First-principles data

CdLaAsSe (#59) by r²SCAN+rVV10 → shear modulus 30 GPa, Young's modulus 78 GPa
BeCaC (#129) by HSEsol → formation energy -0.05 eV per atom
SnTa₆C₅ (#194) by DFT-r2SCAN → formation energy -0.59 eV per atom
ordered InSe₀.₅S₀.₅ (#31) by DD-RSH-CAM with spin-orbit coupling → calculated band gap 1.67 eV